Calculated properties

* amorphous indium zinc oxide with an atomic In:Zn ratio of 1:2, Zn atom (bonded to 4 O; 2.62 Å from the defect) at interstitial H (charge +1; as a hydroxyl; nearest metals Zn at 2.5 Å, In at 2.6 Å, Zn at 2.6 Å, Zn at 2.6 Å and In at 3.0 Å): LAK on r²SCAN geometries (remark: such values missed their lab check; a learned potential made the glass; includes a lasting rearrangement of the glass) quadrupole coupling C_Q of ⁶⁷Zn 19.9 MHz
* amorphous gallium zinc oxide with an atomic Ga:Zn ratio of 1:5, Zn atom (bonded to 4 O; 3.94 Å from the defect) at an O vacancy (charge 0; the missing O was bonded to 1 Ga and 3 Zn; nearest metals Zn at 1.4 Å, Zn at 1.8 Å, Zn at 1.9 Å, Ga at 3.0 Å and Zn at 3.4 Å): LAK on r²SCAN geometries (remark: such values missed their lab check; a learned potential made the glass; includes a lasting rearrangement of the glass) quadrupole coupling C_Q of ⁶⁷Zn 18.8 MHz
* amorphous gallium zinc oxide with an atomic Ga:Zn ratio of 1:2, Zn atom (bonded to 4 O at 1.93 to 1.99 Å) (the higher in coupling of 2 such), defect-free, quenched sample 6: HSE06 on r²SCAN geometries (remark: such values missed their lab check; a learned potential made the glass) quadrupole coupling C_Q of ⁶⁷Zn 11.1 MHz
* amorphous In-Ga-Zn-O (In:Ga:Zn = 2:1:3), Zn atom (bonded to 4 O; 3.45 Å from the defect) at interstitial H (charge +1; as a hydroxyl; nearest metals Zn at 2.5 Å, Zn at 2.5 Å, Zn at 2.6 Å, In at 2.7 Å and In at 3.2 Å): r2SCAN meta-GGA (remark: such values missed their lab check; a learned potential made the glass; includes a lasting rearrangement of the glass) quadrupole coupling C_Q of ⁶⁷Zn 50.9 MHz, field-gradient asymmetry η 0.78
* amorphous gallium zinc oxide with an atomic Ga:Zn ratio of 1:1, Zn atom (bonded to 5 O at 2.02 to 2.22 Å), defect-free, quenched sample 5: r2SCAN meta-GGA (remark: such values missed their lab check; a learned potential made the glass) quadrupole coupling C_Q of ⁶⁷Zn 11.1 MHz, field-gradient asymmetry η 0.52
* amorphous indium zinc oxide with an atomic In:Zn ratio of 1:5, Zn atom (bonded to 4 O; 3.95 Å from the defect) at interstitial H (charge -1; as H on metal; nearest metals Zn at 1.6 Å, In at 1.9 Å, Zn at 2.2 Å, Zn at 3.1 Å and In at 3.2 Å): r2SCAN meta-GGA (remark: such values missed their lab check; a learned potential made the glass; usually not the lowest form at this charge; includes a lasting rearrangement of the glass; the sign means little, as η is near 1) quadrupole coupling C_Q of ⁶⁷Zn 22.6 MHz, field-gradient asymmetry η 0.97
* amorphous In-Ga-Zn oxide (In:Ga:Zn = 1:3:6), Zn atom (bonded to 4 O at 1.92 to 2.06 Å), defect-free, quenched sample 8: HSE06 on r²SCAN geometries (remark: such values missed their lab check; a learned potential made the glass) quadrupole coupling C_Q of ⁶⁷Zn -20.6 MHz
* amorphous In-Ga-Zn oxide (In:Ga:Zn = 1:1:4), Zn atom (bonded to 4 O; to 5 O without the defect; 2.18 Å from the defect) at an O vacancy (charge 0; the missing O was bonded to 2 In and 2 Zn; nearest metals In at 1.5 Å, Zn at 1.8 Å, Zn at 2.2 Å, Ga at 3.0 Å and In at 3.1 Å): LAK on r²SCAN geometries (remark: such values missed their lab check; a learned potential made the glass) quadrupole coupling C_Q of ⁶⁷Zn -7.2 MHz